First-principles data

the (001) LiBaSb surface (#62) was studied in r2SCAN meta-GGA, where its surface energy equals 0.57 J/m².

Within r2SCAN meta-GGA, the (210) ordered Mg$_{0.75}$Cd$_{0.25}$Se surface (#31) is found to have a surface energy of 0.45 J/m².